[hybrid DFT (HSE06)] As vacancy near the HfO₂/Ga-terminated GaAs(001) interface, IF 1, upper cation-terminated (001) GaAs face against HfO₂, depth 1.8 Å in GaAs, NN: 4 Ga (remark: one site in one model; a metastable level; this method missed its lab check; includes rebonding): defect transition level above the valence band of GaAs for charge +3 → +2, without lattice relaxation after the transition = 1.01 eV, lattice relaxation energy following the vertical +3 → +2 transition = 0.65 eV, defect transition level above the valence band of GaAs for charge +2 → +3, without lattice relaxation after the transition = -0.37 eV, lattice relaxation energy following the vertical +2 → +3 transition = 0.73 eV, mass-weighted structural difference between the equilibrium geometries in charge states +3 and +2 = 9.7 amu^½ Å